DFT results

- gas-phase reaction In(OtBu)3 + H2O → In(OH)(OtBu)2 + tBuOH: r2SCAN-D4//PBE0-D3(BJ) (remark: not checked against measurements) ΔH_298K for the reaction 8.3 kJ mol⁻¹
- gas-phase reaction CH3NC(CH3)NCO → CH3C(N)NCO + CH3: r2SCAN+rVV10//PBE0-D3(BJ) (remark: not checked against measurements) ΔH_298K of reaction 307.2 kJ mol⁻¹
- the gas-phase reaction HfCl4 + SiH(NH2)3 → HfHCl3 + SiCl(NH2)3, second reactant: a molecular model of a hydride on nitride; surface modeled: silicon nitride: r2SCAN-D4//ωB97X-D3(BJ) (remark: not checked against measurements; the pair has a much lower bound form, so the molecule may stay on the site instead) 298 K reaction enthalpy 86.0 kJ mol⁻¹
- gas-phase reaction SnH3(OH) → SnH2 + H2O: PBE0-D3(BJ) (remark: not checked against measurements) ΔH_298K for the reaction 90.0 kJ mol⁻¹, ΔS(298 K, 1 bar) for the reaction 131 J/(mol K)
- gas-phase reaction NH3 + Si(OCH3)(OSiH3)3 → Si(OH)(OSiH3)3 + CH3NH2, second reactant: a molecular model of a methoxy group; surface modeled: silica: CCSD(T)//ωB97X-D3(BJ) (remark: not checked against measurements) 298 K reaction enthalpy -10.2 kJ mol⁻¹
- gas-phase reaction WCl5 + SiF(OSiH3)3 → WCl4F + SiCl(OSiH3)3, second reactant: a molecular model of a fluoride; surface modeled: silica: CCSD(T)//ωB97X-D3(BJ) (remark: not checked against measurements; strong spin-orbit coupling is left out) 298 K reaction enthalpy 38.5 kJ mol⁻¹
- vapor-phase ligand metathesis of BCl3 with SiH(CH3)3 giving BHCl2 and SiCl(CH3)3: PW6B95-D3(BJ)//ωB97X-D3(BJ) (remark: not checked against measurements) 298 K reaction enthalpy -40.3 kJ mol⁻¹
- gas-phase reaction Ti(vinyl)4 → TiH(vinyl)3 + C2H2: CCSD(T)//PBE0-D3(BJ) (remark: not checked against measurements) ΔH_298K for the reaction 153.1 kJ mol⁻¹
- gas-phase reaction VCp2 + HF → VCpF + CpH: PBE0-D3(BJ) (remark: not checked against measurements) ΔH_298K for the reaction 76.0 kJ mol⁻¹, ΔS(298 K, 1 bar) for the reaction 50 J/(mol K)
- gas-phase addition Mo((CH3)3CN)2(N(CH3)2)2 + H2O → Mo((CH3)3CNH)((CH3)3CN)(N(CH3)2)2(OH): PW6B95-D3(BJ)//ωB97X-D3(BJ) (remark: not checked against measurements) 298 K reaction enthalpy -12.1 kJ mol⁻¹
- the gas-phase reaction Zr(NHtBu)(OMe)3 → Zr(NH2)(OMe)3 + Me2C=CH2: PBE0-D3(BJ) (remark: not checked against measurements) ΔH_298K for the reaction 76.3 kJ mol⁻¹, ΔS(298 K, 1 bar) for the reaction 192 J/(mol K)
- gas-phase reaction Sn(iPr)Cl3 → SnHCl3 + propene: ωB97M-V//PBE0-D3(BJ) (remark: not checked against measurements) ΔH_298K for the reaction 122.1 kJ mol⁻¹, free energy change ΔG for the reaction at 298 K, 1 bar 73 kJ mol⁻¹, free energy change ΔG for the reaction at 500 K, 1 bar 38 kJ mol⁻¹, free energy change ΔG for the reaction at 700 K, 1 bar 2 kJ mol⁻¹